Formula & Symmetry & System & Theory & Isotropic ¹⁷O HFCC [MHz] & Uniaxial hyperfine constant b of the oxygen-17 nucleus (A∥ = a + 2b) [MHz] & ¹⁷O NQCC [MHz] & Integrated spin magnetization in the atom's Voronoi volume [electrons] \\
\hline
alpha-quartz silicon(IV) oxide & P3$_2$21, trigonal & As–vacancy complex (As$_{Si}$–V$_{Si}$), charge 0, spin 1/2, about C1 symmetry, nucleus: O with 1 O at 1.33 Å and 1 Si at 1.69 Å, part of the defect, 1.33 Å from the atom with the most spin & PBEsol on HSE06 geometries & -10.9 & -52.8 & -11.8 & 0.299 \\